DFT results

crystal; space group; theory; remark; phonon-limited resistivity at 295 K [μΩ cm]; phonon-limited resistivity at 373 K [μΩ cm]
cubic Laves phase Al2La; Fd-3m; r2SCAN + Boltzmann transport; this method missed its lab check; 51.3; 65.9